Computed values

Crystal  System  Theory  Remark  Result
H$_{3}$PO$_{4}$ attack on a Si(OSiH$_{3}$)(OH)$_{2}$-OSiH$_{3}$ cluster representing SiO$_{2}$ with Si–O bond rupture in aqueous medium  with 2 extra explicit water molecules and 1 M etchant, via an associative route  ωB97M-V/SMD//B3LYP-D4  this method missed its lab check  electronic energy of the reactant complex relative to the isolated reactants -42.8 kJ mol⁻¹; electronic energy of the Si–O bond-forming first transition state with respect to the separated reactants -21.8 kJ mol⁻¹; ΔE$_{el}$ (separated reactants → INT1 adduct) -25.3 kJ mol⁻¹; electronic energy of the second transition state (hydrogen transfer) with respect to the isolated reactants 1.1 kJ mol⁻¹; ΔE$_{elec}$ of INT2 (adduct) vs. separated reactants -7.9 kJ mol⁻¹; electronic energy of the third saddle point (Si-O breaking) relative to the separated-reactant limit -2.4 kJ mol⁻¹
HBr attack on an Al(OH)$_{2}$(H$_{2}$O)-NH$_{2}$ cluster representing AlN with Al–N bond rupture in aqueous medium  3 additional explicit water molecules, 1 M preassociated etchant, incoming ligand binds to the metal first  ωB97M-V/SMD//B3LYP-D4  this method missed its lab check; includes the metal's uptake of water; the metal may hold too few waters  electronic energy of the reactant complex relative to the isolated reactants -89.4 kJ mol⁻¹; relative electronic energy of TS1 (Al–Br formation and H transfer, separated reactants set to zero) -57.9 kJ mol⁻¹; relative electronic energy of the intermediate with the bond uncleaved and a new ligand other than water at the metal center (separated reactants = 0) -70.9 kJ mol⁻¹; second-step (Al–N bond scission) transition-state electronic energy relative to the reactants at infinite separation -15.5 kJ mol⁻¹; electronic energy of the product complex relative to the isolated reactants -77.3 kJ mol⁻¹
the aqueous oxidation of the Si-H bond of SiH(NH2)2-H (a cluster model of hydrogen-rich nitride or polysilazane) by HO2⁻  3 further explicit waters, etchant at 1 mol/L, multistep oxidation  ωB97M-V/SMD//B3LYP-D4  this method missed its lab check  electronic energy of the reactant complex relative to the isolated reactants -35.9 kJ mol⁻¹; relative electronic energy of TS1 (Si–O formation and H transfer, separated reactants set to zero) -8.9 kJ mol⁻¹; ΔE$_{el}$ (separated reactants → INT1 adduct) -52.2 kJ mol⁻¹; electronic energy of the second transition state (hydrogen transfer) with respect to the isolated reactants -35.1 kJ mol⁻¹; ΔE$_{elec}$ of INT2 (adduct) vs. separated reactants -69.2 kJ mol⁻¹; electronic energy of the third transition state relative to the separated reactants (Si-O forms and 2 H transfers) -14.2 kJ/mol
solution-phase oxidation by ClO⁻ of the Ge–Si linkage in GeH(OH)$_{2}$–SiH$_{3}$ (a cluster mimicking SiGe, with water as solvent)  3 more waters included explicitly, 1 mol dm⁻³ etchant, oxidation proceeds stepwise  ωB97M-V/SMD//B3LYP-D4  this method missed its lab check  electronic energy of the reactant complex relative to the isolated reactants -51.6 kJ mol⁻¹; electronic energy of the Si–O bond-forming first transition state with respect to the separated reactants -45.2 kJ mol⁻¹; electronic energy of the intact-bond intermediate relative to the reactant asymptote -56.8 kJ mol⁻¹; electronic energy of the second transition state relative to the separated reactants (Ge-O forms, Ge-Si breaks and O-Cl breaks) -26.4 kJ/mol; electronic energy of the product complex relative to the isolated reactants -506.6 kJ mol⁻¹
silicon cluster SiH$_{2}$(SiH$_{3}$)-H: Si-H cleavage by aqueous OH⁻ with N(CH$_{3}$)$_{4}$⁺  explicit solvation by 3 extra waters, 1 molar etchant in preassociated form, associative channel  ωB97M-V/SMD//B3LYP-D4  this method missed its lab check  electronic energy of the reactant complex relative to the isolated reactants -19.3 kJ mol⁻¹; electronic energy of the Si–O bond-forming first transition state with respect to the separated reactants -18.0 kJ mol⁻¹; electronic energy ΔE of the addition intermediate referenced to the free reactants -31.9 kJ mol⁻¹; TS2 electronic energy referenced to the free reactants (Si-H bond-breaking and H-transfer step) 18.5 kJ mol⁻¹; electronic energy of the product complex relative to the isolated reactants -94.4 kJ mol⁻¹
aqueous cleavage of the Si-B bond of Si(OH)3-BH3⁻ (a cluster model of boron-doped silicon) by F⁻  3 more waters included explicitly, 1 mol dm⁻³ etchant, proceeds dissociatively  ωB97M-V/SMD//B3LYP-D4  this method missed its lab check; continuum solvation is poor at so high a charge  electronic energy of the reactant complex relative to the isolated reactants -45.3 kJ mol⁻¹; electronic energy of TS1 relative to separated reactants, H transfer 83.1 kJ mol⁻¹; electronic energy of the first intermediate relative to the separated reactants (with the bond whole) -15.5 kJ/mol; TS2 electronic energy (3 × H transfer, vs. free reactants) 38.8 kJ mol⁻¹; electronic energy of the second intermediate relative to the separated reactants (with the bond broken and nothing in its place) -10.1 kJ/mol; TS3 electronic energy referenced to the free reactants (Si-F bond-forming step) 16.9 kJ mol⁻¹
aqueous-phase H$_{3}$PO$_{4}$ attack that cleaves the Zr–O bond of the Zr-silicate model cluster Zr(OSiH$_{3}$)$_{2}$(OH)-OSiH$_{3}$  microsolvated by 3 extra waters, 1 mol/L etchant, metal binds the entering ligand first  ωB97M-V/SMD//B3LYP-D4  this method missed its lab check; includes the metal's uptake of water; the metal may hold too few waters; forms with a further bridge, which can be much lower, were left out  electronic energy of the reactant complex relative to the isolated reactants -139.1 kJ mol⁻¹; electronic energy of the Zr–O bond-forming first transition state with respect to the separated reactants -107.5 kJ mol⁻¹; ΔE$_{elec}$(separated reactants → IM1, bond unbroken, new metal-bound group other than H2O) -161.8 kJ mol⁻¹; electronic energy of the second transition state (hydrogen transfer) with respect to the isolated reactants -127.8 kJ mol⁻¹; electronic energy, with respect to the isolated reactants, of the second intermediate with the bond unbroken and a new group other than H2O bound to the metal centre -133.9 kJ mol⁻¹; electronic energy of the third saddle point (Zr-O breaking) relative to the separated-reactant limit -109.0 kJ mol⁻¹
wet-etch step in which HF and H$_{3}$O⁺ in water jointly break the Al-N bond of the AlN cluster model Al(OH)F(H$_{2}$O)-NHAl(OH)$_{2}$(H$_{2}$O)  3 additional explicit water molecules, 1 M preassociated etchant, incoming ligand binds to the metal first  ωB97M-V/SMD//B3LYP-D4  this method missed its lab check; includes the metal's uptake of water; the metal may hold too few waters; forms with a further bridge, which can be much lower, were left out  electronic energy of the reactant complex relative to the isolated reactants -151.7 kJ mol⁻¹; electronic energy of the Al–F bond-forming first transition state with respect to the separated reactants -139.1 kJ mol⁻¹; relative electronic energy of the intermediate with the bond uncleaved and a new ligand other than water at the metal center (separated reactants = 0) -177.8 kJ mol⁻¹; second-step (Al–N bond scission) transition-state electronic energy relative to the reactants at infinite separation -126.2 kJ mol⁻¹; electronic energy of the product complex relative to the isolated reactants -238.5 kJ mol⁻¹